{"compound": "ordered Ga0.25Al0.75P", "space_group": "P-43m", "system": "Cl_i defect, an ordered alloy", "method": "HSE06", "d_NN(Cl–P) at q = +1 [Å]": 2.10, "d_NN(Cl–Al) at q = -1 [Å]": 2.31}